Calculated properties

crystal	symmetry	case	functional	remark	result
a free-standing (111) film of 5 cation layers cut from rhombohedral (R3) HfO2	-	indexed on a 5.1 × 5.1 × 5.1 Å cell, at -1.5% biaxial strain, bare, faces named by its polarization as cut	r²SCAN+rVV10	not checked against measurements; the film left that phase as it relaxed, and what it became depends on the search; the k-mesh can miss a band edge	ionisation energy (polarization's positive face) 7.39 eV; ionisation energy (polarization's negative face) 7.39 eV; electron affinity (polarization's positive face) 2.58 eV; electron affinity (polarization's negative face) 2.57 eV; theoretical band gap (counting any surface states) 4.81 eV
butanal adsorbed on bare α-MoO3(010)	-	coverage 0.77 per nm², intact	r²SCAN+rVV10 in VASP	-	adsorption energy (negative if bound) -0.52 eV
hexagonal GaN	-	Ni atom occupying a Ga lattice site, charge -1, spin 1, about C1 symmetry, nucleus: N with 3 Ga at 1.90 to 1.92 Å and 1 Ni at 2.01 Å, 2.01 Å from the atom with the most spin, the lower in isotropic coupling's size of 2 such	HSE	-	net p spin on the atom (in its PAW sphere) 0.034 electrons
hydroxyl-terminated α-Al2O3(0001) at a bridging OH coverage of 15.3 nm⁻²	-	B atom (bonded to 3 Cl, and to O of the surface) of intact adsorbed BCl3, coverage 0.73 per nm²	r²SCAN+rVV10	a bond of the surface opens	shortest bond length B-Cl 1.87 Å; longest bond length B-Cl 1.89 Å; bond length B-O (to the surface) 1.47 Å; height above the adsorbate-free surface's top heavy atom 1.9 Å
H-covered Si(001)-2×1	-	reaction GeH2(g) + H* → GeH3* (insertion in a surface bond) at a surface Ge atom next to Ge, 2.36 nm² cell	RPBE//r²SCAN+rVV10	not checked against measurements	activation barrier (from the adsorbed state) -0.06 eV; transition-state energy (relative to the separated reactants) -0.46 eV; reverse barrier (from an intermediate) 1.34 eV; overall barrier (largest rise from any state to a later one) 0.01 eV
AbbA CaB-stacked parallel ZrSe2-on-GaSe heterobilayer	-	sites lettered from the bottom, anions in capitals, strained to a common lattice	r²SCAN+rVV10	not checked against measurements	theoretical band gap 0.70 eV
an N vacancy in a stack of amorphous HfO2 between TiN(001) electrodes	-	4.2 Å inside the electrode from interface 1, at a site bonded to 6 Ti, 8.6×10¹³ per cm²	HSE	one site in one model; only its sign was checked against measurements	shift of the electron barrier (positive if the effective work function rises) 0.01 eV
ferroelectric t-PbTiO3(001) (P4mm) between (001)-oriented platinum plates with no voltage across them	-	17 cation planes thick, ending in TiO2, fcc Pt strained to fit the film, abrupt single-domain model, with Sn in place of all the outermost cations at its top interface	r²SCAN+rVV10	not checked against measurements; carriers spilled into the film in r2SCAN+rVV10, so barriers and fields reflect a pinned band edge, not the interface; such voltages were far off in lab checks, mostly with the wrong sign	built-in voltage (top electron barrier minus bottom, at zero displacement field) 0.67 V
cubic W	Im-3m	vacancy-trapped chlorine, Cl next to 9 W, including the vacancy's formation, Cl taken from Cl2 gas	PBEsol on rescaled r²SCAN geometries	not checked against measurements	solution energy (without zero-point energy) 3.82 eV; solution energy (with zero-point energy from r2SCAN) 3.84 eV
low-density non-crystalline InGaZnO4 (mass density 5.53 g/cm³)	-	Zn atom (bonded to 4 O at 1.89 to 2.07 Å), defect-free, quenched sample 5	HSE06 on r²SCAN geometries	such values missed their lab check; a learned potential made the glass	quadrupole coupling C_Q of ⁶⁷Zn -21.8 MHz
interstitial Ba in amorphous SiO2	-	charge 0, mean over cells' lowest sites	r²SCAN	this method missed its lab check; a learned potential made the glass	distance from Ba to its nearest atom 2.36 Å
gaseous MnI3⁻	-	sextet, anion of: manganese triiodide	ωB97X-D3(BJ)	-	Mn-I distance (center to ligand) 2.610 Å; I-Mn-I angle 120 degrees
O2 adsorbed on Ru(0001) precovered with 1.9 chd per nm²	-	1.59 nm² cell, chd: 1,3-cyclohexadiene	rev-vdW-DF2	an adsorbed state may be short-lived; only a state on top of the layer, and a chemisorbed one may have been missed	O-O bond length within the adsorbate 1.25 Å
amorphous indium gallium zinc oxide with an atomic ratio of In:Ga:Zn = 1:3:6	-	O atom (of a hydroxyl; neighbours Zn at 2.04 Å (which has 5 O), Zn at 2.09 Å (4 O), In at 2.15 Å (6 O); H at 1.028 Å; 1.03 Å from the defect) at interstitial H (charge +1; as a hydroxyl; nearest metals Zn at 2.5 Å, Zn at 2.7 Å, In at 2.7 Å, Zn at 2.7 Å and Ga at 2.8 Å), 1 eV broadening, energy scale calibrated to ZnO's measured peak	LAK with a full core hole on r²SCAN geometries	such values missed their lab check; a learned potential made the glass; includes a lasting rearrangement of the glass	onset of the O K-edge absorption (where the cross-section reaches 0.25 Mb) 533.20 eV; centroid of the O K-edge absorption (over 528 to 548 eV) 539.73 eV; peak energy of the O K-edge absorption (the only peak) 539.5 eV
the aqueous cleavage of the Si-H bond of Si(SiH3)F2-H (a cluster model of silicon) by OH⁻	-	3 further explicit waters, etchant at 1 mol/L, associative path	ωB97M-V/SMD//B3LYP-D4	this method missed its lab check	gas-phase electronic part of the Gibbs energy barrier at 25 °C 76.0 kJ/mol; continuum solvation part of the Gibbs energy barrier at 25 °C 17.6 kJ/mol; zero-point part of the Gibbs energy barrier at 25 °C -16.6 kJ/mol; thermal enthalpy part of the Gibbs energy barrier at 25 °C -2.6 kJ/mol; entropic (-TΔS) part of the Gibbs energy barrier at 25 °C 3.3 kJ/mol
pseudomorphic ruthenium on molybdenum (100)	-	-	RPBE	the same calculation in r2SCAN+rVV10 missed its lab check on wetting	energy per atom to add monolayer 1 from the unstrained bulk metal (negative if it wets) -0.47 eV; energy per atom to add monolayer 2 from the unstrained bulk metal 0.88 eV; energy per atom to add monolayer 3 from the unstrained bulk metal 0.47 eV; change in surface energy from the first monolayer, against the bulk metal -0.75 J/m²; binding energy per atom of the first monolayer against free atoms (positive if bound) 6.45 eV; energy per atom to bury the first monolayer under the substrate's top layer 0.84 eV
bare wurtzite ZnO(10-10)	-	etch step *Zn + *OH + HF(g) → *Zn-F + H2O(g) (HF turning OH into H2O; once the site has reacted with 1 HF), 1.34 nm² cell	RPBE//r²SCAN+rVV10	not checked against measurements	reaction energy (from the separated reactants to the separated products) -0.29 eV
α-cristobalite SiO2(101) surface with 4.9 single silanol groups per nm²	-	band of the bend of OH bonded to Hf and Si (mixed with the bend of OH bonded to Si; motion of the slab's own bonds; the higher in wavenumber of 2 such; 2 modes per cell) at the reacting site before the step Hf-O-H* + HfCl4 → Hf-O-HfCl3* + HCl (earlier: HfCl4 binds at O-H and loses Cl as HCl, then H2O replaces the grafted group's Cl with OH, releasing HCl (three times)), 1.6 nm² cell	r²SCAN+rVV10	not checked against measurements	infrared intensity (per cell, field normal to the surface) 16 km/mol
the reaction Ti(CH3CH(CH3)O)4* → Ti(CH3CH(CH3)O)3* + CH3CH(CH3)O* on Si-terminated C49-TiSi2(021) (axes a < c < b)	-	-	RPBE//rev-vdW-DF2	this method puts whole depositions too far uphill	reaction energy (each species adsorbed separately) -0.70 eV
amorphous indium gallium zinc oxide with an atomic ratio of In:Ga:Zn = 4:2:3	-	Zn atom (bonded to 4 O; 3.64 Å from the defect) at an O vacancy holding one H (charge -1; as H on metal; the missing O was bonded to 1 In, 1 Ga and 2 Zn; nearest metals In at 1.4 Å, In at 2.1 Å, In at 2.1 Å, Zn at 3.0 Å and Ga at 3.4 Å)	r²SCAN	such values missed their lab check; a learned potential made the glass; metals trap two of the electrons, and in HSE06 such forms are almost never as stable as charge +1; the sign means little, as η is near 1	quadrupole coupling C_Q of ⁶⁷Zn 23.2 MHz; field-gradient asymmetry η 0.95
4H-SiC	-	N interstitial, 4H polytype, charge 0, spin 1/2, about Cs symmetry, nucleus: Si with 4 C at 1.85 to 1.89 Å, 4.4 Å from the atom with the most spin, mean of 2 alike	r²SCAN on HSE06 geometries	the isotropic part lacks core polarization	isotropic ²⁹Si hyperfine coupling a -14.4 MHz; axial ²⁹Si hyperfine coupling b (A∥ = a + 2b) -1.48 MHz
MoSi2	I4/mmm	Ru migration by the vacancy mechanism, on Mo's site, paired with a vacancy of Mo, rich limits set by the pure elements or spontaneous vacancies, ignoring other compounds	PBEsol on r²SCAN geometries	the same calculation in r2SCAN missed its lab check; may not be converged with the cell's size; an upper bound; diffusion in real samples may be far faster	activation energy of diffusion with equilibrium vacancies (Mo-rich) 9.85 eV; activation energy of diffusion with equilibrium vacancies (Si-rich) 8.04 eV
gaseous PtMe3	-	name: trimethylplatinum	ωB97X-D3(BJ)	-	shortest Pt-C distance (center to ligand) 1.987 Å; longest Pt-C distance (center to ligand) 2.059 Å; smallest C-Pt-C angle 96 degrees; largest C-Pt-C angle 144 degrees
otherwise H-passivated (110) surface of Si	-	band of the Si-H stretch of SiH bonded to three Si (one mode per cell) at the reacting site after the step SiH2Cl2(g) → SiHCl2* + H* (at two bonded surface atoms (bare Ge and bare Ge)), 1.3 nm² cell	r²SCAN+rVV10	not checked against measurements; this method's intensities are noisy on Si and Ge, and weak ones by twofold or more; the product may have lower forms	infrared intensity (per cell, field normal to the surface) 8.3 km/mol
β-Si3N4(0001) with NH2 and NH coverages of 6.0 and 6.0 nm⁻²	-	etch step (*N)2(*NH)Si(SH) + H2O(g) → (*N)2Si(OH)(SH)···*NH2 (H2O adding across the Si-N back bond (to *NH)), 1.50 nm² cell	r²SCAN+rVV10	charges from the smooth valence density	total Bader charge of the atoms that came from the gas (at the transition state) -0.20 e; total Bader charge of the atoms that came from the gas (with the products adsorbed) -0.34 e
3rd TS of Sc-O scission in Sc2O3 wet etching (etchant HCl, water solvent, cluster model Sc(OH)F(H2O)-OSc(OH)2(H2O))	-	3 further explicit waters, etchant at 1 mol/L, its parts already together, a path on which the metal first binds the new group; at this point: Sc-O breaks	ωB97M-V/SMD//B3LYP-D4	-	Sc-O Wiberg bond order (bond to the leaving group) 0.04; intrinsic atomic orbital charge on the central Sc 1.34 e; intrinsic atomic orbital charge on the leaving O -0.70 e
Br-substituted β-Ga2O3(010) (rearranged, initially clean, 5.1 O replaced per nm², 2 Br per replaced O)	-	1.37 nm² cell	r²SCAN+rVV10	a rebuilt layer, which a real surface needn't reach	mean Bader charge before the modification (lifted surface Ga bonded to 4 Br of the added atoms) 1.88 e; mean Bader charge after the modification (lifted surface Ga bonded to 4 Br of the added atoms) 1.41 e
rhombohedral CaSi2	R-3m	off-center N on the Si site, the 6c Si site whose nearest neighbor is Si at 2.43 Å	LAK + defect scattering theory	not checked against measurements; a host atom left its site as it relaxed	residual resistivity in the dilute limit (averaged over directions) 36.2 μΩ cm per at.%
a-In-Ga-O (cation ratio In:Ga = 3:1)	-	O atom (bonded to 2 In and 2 Ga; to 1 In and 2 Ga without the defect; 3.51 Å from the defect) at an O vacancy holding one H (charge +1; as H on metal; the missing O was bonded to 1 In and 2 Ga; nearest metals Ga at 1.8 Å, Ga at 2.2 Å, In at 2.3 Å, In at 3.2 Å and Ga at 3.2 Å)	HSE06 on r²SCAN geometries	such values missed their lab check; a learned potential made the glass	quadrupole coupling C_Q of ¹⁷O -2.82 MHz
amorphous In-Zn oxide (In:Zn = 1:3)	-	Zn atom (neighbours O at 1.84, 1.89 and 1.97 Å; nearest metal Zn at 2.80 Å; 2.35 Å from the defect) at an O vacancy (charge +2; the missing O was bonded to 2 In and 1 Zn; nearest metals In at 2.3 Å, Zn at 2.3 Å, In at 2.7 Å, Zn at 2.8 Å and Zn at 2.9 Å)	r²SCAN	not checked against measurements; a learned potential made the glass; without the cell's charged background, about 0.2 eV higher per unit of positive charge; with the core hole its sign may differ	initial-state Zn 1s binding-energy shift (relative to its element's mean in the defect-free film) 0.83 eV; initial-state Zn 1s binding-energy shift (relative to the same atom without the defect) 1.26 eV
isolated system of one neutral manganese atom and one neutral iridium atom	-	lowest electronic state found, head-on collision, by centre-of-mass energy	scalar-relativistic PBE0	not checked against measurements	distance of closest approach (at 300 eV) 0.852 Å; distance of closest approach (at 1000 eV) 0.643 Å; distance of closest approach (at 3000 eV) 0.465 Å
Cu(111) surface alloy with 25 at.% Ru in the outermost layer	-	-	r²SCAN+rVV10	the slab's magnetism may be an artefact; the added element's arrangement is assumed	work function 4.98 eV